Within r²SCAN, Ca7Ga3N2 (Cmmm, #65) is found to have a CIE 1976 lightness of 67, a CIE 1976 a* coordinate of -2, a CIELAB yellow-blue coordinate b* of -1 and a chroma C* of 2.

Within r²SCAN, Na4MgH6 (Cc) is found to have an electron effective mass along an axis tilted 19 degrees from [101] of 1.2 mₑ, an electron mass parallel to the b-axis of 1.2 mₑ and an electron effective mass along an axis tilted 8 degrees from [10−1] of 2.0 mₑ.

Y4BTe3 (Cmmm, #65) was studied in r2SCAN+rVV10, where its ρλ product along the least favorable axis equals 41.7 ×10⁻¹⁶ Ω m².

Sr2AgHfS5 (Cmc21) was studied in r²SCAN, where its ρλ product along the least favorable axis equals 797 ×10⁻¹⁶ Ω m².

Within r2SCAN+rVV10, Tl2US2Br4 (C2/m, #12) is found to have a theoretical band gap E_g of 1.25 eV.

Within r²SCAN, Mg2Cu (I4/mcm, #140) is found to have a principal EFG component V_zz at the Mg site of -1.37 ×10²¹ V/m², a Mg-site field-gradient asymmetry parameter of 0.85, an absolute value of the nuclear quadrupole coupling constant of magnesium of 6.59 MHz, a highest NQR transition frequency for Mg of 1.79 MHz, a principal EFG component V_zz at the Cu site of -3.97 ×10²¹ V/m² and a Cu-site field-gradient asymmetry parameter of 0.00.

Ru2WAl (Fm-3m) was studied in r²SCAN, where its CIE 1976 lightness equals 78, its CIE 1976 a* coordinate equals -1, its CIELAB yellow-blue coordinate b* equals -5 and its chroma C* equals 6.

Within r²SCAN, CuAlTiS4 (Imma, #74) is found to have an interband imaginary permittivity ε″ at 3 eV of 4.3 and an interband imaginary permittivity ε″ at 5 eV of 5.2.

Zr6Si2B (P-62m, #189) was studied in r²SCAN (remark: metallic, and in good metals electrons carry most of the heat), where its electronic thermal conductivity LσT at room temperature (Wiedemann–Franz) equals 11 W/mK, its K/G equals 1.66, its speed of sound (longitudinal) equals 6.26 km/s, its v_t equals 3.62 km/s, its Debye-averaged speed of sound equals 4.02 km/s, its Θ_D equals 450 K and its lower limit of lattice thermal conductivity equals 1.1 W/mK.

Within r2SCAN+U, Nd2Cu2O5 (Pbam, #55) (remark: 4f levels left out) is found to have an energy above hull (E_hull) of 32 meV per atom, a calculated density of 7.61 g/cm^3 and a total magnetic moment without the 4f contribution of 0.00 μB per formula unit.

Na3ScCr2S6 (C2/m, #12) was studied in HSE06, where its theoretical band gap E_g equals 2.67 eV.

RbPaGeO5 (C2/c, #15) was studied in r2SCAN shifted to the HSE06 gap, where its RI (long-wavelength limit) equals 1.79, its ion-clamped dielectric constant equals 3.20, its refractive index at 589 nm equals 1.82, its Δn (long-wavelength limit) equals 0.056, its 589 nm birefringence equals 0.059 and its Abbe number equals 42.